[CCSD(T)//ωB97X-D3(BJ)] gaseous GaH(OH), name: hydrido(hydroxo)gallium (remark: not checked against measurements): ionization energy without geometry relaxation = 8.24 eV, ionization energy (adiabatic) = 7.27 eV, electron affinity at the fixed neutral geometry = 1.06 eV, electron affinity E(optimized neutral) − E(optimized anion) = 1.44 eV, E(neutral) − E(anion) at the anion's equilibrium geometry = 1.91 eV
[B2GP-PLYP-D3(BJ)//ωB97X-D3(BJ)] gaseous Y(iPr-fmd)2, name: bis(N,N'-diisopropylformamidinato)yttrium (remark: not checked against measurements): ionization energy without geometry relaxation = 4.36 eV, ionization energy (adiabatic) = 3.92 eV
[ωB97M-V//ωB97X-D3(BJ)] gaseous CoF(OH), name: fluoro(hydroxo)cobalt (remark: not checked against measurements; not a one-electron transition, so may not be a spectrum's first strong band): ionization energy without geometry relaxation = 10.55 eV
[B2GP-PLYP-D3(BJ)//ωB97X-D3(BJ)] gaseous Rh(NH2)(OAc)2, name: bis(acetato)(amido)rhodium (remark: not checked against measurements): ionization energy without geometry relaxation = 8.19 eV, ionization energy (adiabatic) = 8.09 eV, electron affinity at the fixed neutral geometry = 0.90 eV, AEA with rearrangement upon electron attachment = 2.08 eV, anion VDE (rearranged anion structure) = 3.41 eV
[PBE0-D3(BJ)//ωB97X-D3(BJ)] gaseous Te(OMe), name: methoxotellurium (remark: not checked against measurements): ionization energy without geometry relaxation = 8.39 eV, ionization energy (adiabatic) = 8.29 eV, electron affinity at the fixed neutral geometry = 1.66 eV, electron affinity E(optimized neutral) − E(optimized anion) = 1.83 eV, E(neutral) − E(anion) at the anion's equilibrium geometry = 1.88 eV
[B2GP-PLYP-D3(BJ)//ωB97X-D3(BJ)] gaseous CoEt(CO)3, name: tricarbonyl(ethyl)cobalt (remark: not checked against measurements; the double hybrid and the other functionals disagree; spin-contaminated): ionization energy without geometry relaxation = 9.03 eV, ionization energy (adiabatic) = 8.62 eV, AEA with rearrangement upon electron attachment = -0.40 eV
[PBE0-D3(BJ)//ωB97X-D3(BJ)] gaseous RuS, name: ruthenium monosulfide (remark: not checked against measurements): ionization energy without geometry relaxation = 8.33 eV, electron affinity at the fixed neutral geometry = 1.50 eV, electron affinity E(optimized neutral) − E(optimized anion) = 1.52 eV, E(neutral) − E(anion) at the anion's equilibrium geometry = 1.52 eV
[ωB97M-V//ωB97X-D3(BJ)] gaseous n-C3F7, name: heptafluoropropyl radical (remark: not checked against measurements): ionization energy without geometry relaxation = 10.25 eV, electron affinity at the fixed neutral geometry = 1.00 eV, E(neutral) − E(anion) at the anion's equilibrium geometry = 3.05 eV
[ωB97M-V//ωB97X-D3(BJ)] gaseous Ni(dmamp)2, name: bis(1-dimethylamino-2-methyl-2-propoxo)nickel (remark: not checked against measurements): ionization energy without geometry relaxation = 6.70 eV, ionization energy (adiabatic) = 6.38 eV, electron affinity E(optimized neutral) − E(optimized anion) = 0.19 eV, E(neutral) − E(anion) at the anion's equilibrium geometry = 0.68 eV
[r2SCAN-D4//ωB97X-D3(BJ)] gaseous Ga(NH2), name: amidogallium (remark: this method's mean absolute error is over its lab check's limit): ionization energy without geometry relaxation = 9.05 eV
[r2SCAN-D4//ωB97X-D3(BJ)] gaseous Ti(SH)4, name: tetrakis(sulfanyl)titanium (remark: not checked against measurements): ionization energy without geometry relaxation = 9.30 eV, ionization energy (adiabatic) = 8.87 eV, electron affinity at the fixed neutral geometry = 1.60 eV, electron affinity E(optimized neutral) − E(optimized anion) = 2.18 eV, E(neutral) − E(anion) at the anion's equilibrium geometry = 2.50 eV
[B2GP-PLYP-D3(BJ)//ωB97X-D3(BJ)] gaseous GaMe3(NMe3), name: trimethyl(trimethylamine)gallium (remark: not checked against measurements): ionization energy without geometry relaxation = 8.65 eV, ionization energy (adiabatic) = 7.58 eV
[r2SCAN-D4//ωB97X-D3(BJ)] gaseous Si(OH)4, name: tetrahydroxysilane (remark: not checked against measurements): ionization energy without geometry relaxation = 10.93 eV, ionization energy (adiabatic) = 10.52 eV
[r2SCAN-D4//ωB97X-D3(BJ)] gaseous ZrCl(NH2), name: amidochlorozirconium (remark: not checked against measurements; a ground state's spin is unsure): ionization energy without geometry relaxation = 6.85 eV, ionization energy (adiabatic) = 6.53 eV, electron affinity at the fixed neutral geometry = 0.68 eV, electron affinity E(optimized neutral) − E(optimized anion) = 0.71 eV
[PBE0-D3(BJ)//ωB97X-D3(BJ)] gaseous Hf(NEt2)2, name: bis(diethylamido)hafnium (remark: not checked against measurements): ionization energy without geometry relaxation = 5.72 eV, IE_ad (rearranged cation structure) = 4.95 eV
[CCSD(T)//ωB97X-D3(BJ)] gaseous ICl2, name: iodine dichloride (remark: not checked against measurements): ionization energy without geometry relaxation = 9.93 eV, ionization energy (adiabatic) = 8.87 eV, electron affinity at the fixed neutral geometry = 3.59 eV, electron affinity E(optimized neutral) − E(optimized anion) = 4.47 eV, E(neutral) − E(anion) at the anion's equilibrium geometry = 4.58 eV
[PBE0-D3(BJ)//ωB97X-D3(BJ)] gaseous ZnH(OiPr), name: hydrido(isopropoxo)zinc (remark: not checked against measurements): ionization energy without geometry relaxation = 9.28 eV, ionization energy (adiabatic) = 8.86 eV
[r2SCAN-D4//ωB97X-D3(BJ)] gaseous BF2Cl, name: chlorodifluoroborane (remark: this method's mean absolute error is over its lab check's limit): ionization energy without geometry relaxation = 12.65 eV
[CCSD(T)//ωB97X-D3(BJ)] gaseous MoH2Cl, name: chlorodihydridomolybdenum (remark: not checked against measurements): ionization energy without geometry relaxation = 8.92 eV, IE_ad (rearranged cation structure) = 8.05 eV, electron affinity at the fixed neutral geometry = 1.26 eV, electron affinity E(optimized neutral) − E(optimized anion) = 2.03 eV, E(neutral) − E(anion) at the anion's equilibrium geometry = 2.67 eV
[CCSD(T)//ωB97X-D3(BJ)] gaseous LaBr2(NH2), name: amidodibromolanthanum (remark: not checked against measurements): ionization energy without geometry relaxation = 9.66 eV, ionization energy (adiabatic) = 8.73 eV, electron affinity at the fixed neutral geometry = 1.03 eV, electron affinity E(optimized neutral) − E(optimized anion) = 1.14 eV, E(neutral) − E(anion) at the anion's equilibrium geometry = 1.22 eV
[ωB97M-V//ωB97X-D3(BJ)] gaseous BeI2, name: beryllium diiodide (remark: not checked against measurements): ionization energy without geometry relaxation = 9.88 eV, ionization energy (adiabatic) = 9.83 eV, electron affinity E(optimized neutral) − E(optimized anion) = 0.60 eV, E(neutral) − E(anion) at the anion's equilibrium geometry = 1.55 eV
[B2GP-PLYP-D3(BJ)//ωB97X-D3(BJ)] gaseous AlH(OtBu), name: (tert-butoxo)hydridoaluminium (remark: not checked against measurements): ionization energy without geometry relaxation = 7.39 eV, IE_ad (rearranged cation structure) = 6.60 eV, electron affinity at the fixed neutral geometry = 0.62 eV, electron affinity E(optimized neutral) − E(optimized anion) = 1.02 eV, E(neutral) − E(anion) at the anion's equilibrium geometry = 1.39 eV
[PBE0-D3(BJ)//ωB97X-D3(BJ)] gaseous [Cu(iPr-amd)]2, name: (N,N'-diisopropylacetamidinato)copper dimer (remark: not checked against measurements; the double hybrid and the other functionals disagree): ionization energy without geometry relaxation = 6.13 eV, ionization energy (adiabatic) = 6.05 eV
[B2GP-PLYP-D3(BJ)//ωB97X-D3(BJ)] gaseous MnCpF, name: (cyclopentadienyl)fluoromanganese (remark: not checked against measurements): ionization energy without geometry relaxation = 8.61 eV
[B2GP-PLYP-D3(BJ)//ωB97X-D3(BJ)] gaseous P(OH)2, name: dihydroxophosphorus (remark: not checked against measurements): ionization energy without geometry relaxation = 7.59 eV, ionization energy (adiabatic) = 7.12 eV
[B2GP-PLYP-D3(BJ)//ωB97X-D3(BJ)] gaseous Ca(O2CH)2, name: bis(formato)calcium (remark: not checked against measurements): ionization energy without geometry relaxation = 10.86 eV, IE_ad (rearranged cation structure) = 9.95 eV, electron affinity E(optimized neutral) − E(optimized anion) = 0.32 eV, E(neutral) − E(anion) at the anion's equilibrium geometry = 0.71 eV
[ωB97M-V//ωB97X-D3(BJ)] gaseous RhCl(CO)3, name: tricarbonylchlororhodium (remark: not checked against measurements): ionization energy without geometry relaxation = 9.21 eV, ionization energy (adiabatic) = 8.93 eV, electron affinity at the fixed neutral geometry = 1.01 eV, electron affinity E(optimized neutral) − E(optimized anion) = 1.45 eV, E(neutral) − E(anion) at the anion's equilibrium geometry = 2.42 eV
[PBE0-D3(BJ)//ωB97X-D3(BJ)] gaseous SiHEt3, name: triethylsilane (remark: not checked against measurements): ionization energy without geometry relaxation = 9.56 eV, ionization energy (adiabatic) = 8.74 eV
[B2GP-PLYP-D3(BJ)//ωB97X-D3(BJ)] gaseous Hf(NHMe)4, name: tetrakis(methylamido)hafnium (remark: not checked against measurements): ionization energy without geometry relaxation = 8.06 eV, ionization energy (adiabatic) = 7.34 eV
[r2SCAN-D4//ωB97X-D3(BJ)] gaseous Rh(OAc), name: (acetato)rhodium (remark: not checked against measurements): ionization energy without geometry relaxation = 8.19 eV, ionization energy (adiabatic) = 7.71 eV, electron affinity at the fixed neutral geometry = 0.99 eV
[PBE0-D3(BJ)//ωB97X-D3(BJ)] gaseous SnMe4, name: tetramethyltin (remark: not checked against measurements): ionization energy without geometry relaxation = 9.36 eV, ionization energy (adiabatic) = 8.49 eV
[r2SCAN-D4//ωB97X-D3(BJ)] gaseous TaOI2, name: diiodooxotantalum (remark: not checked against measurements): ionization energy without geometry relaxation = 8.52 eV, ionization energy (adiabatic) = 8.15 eV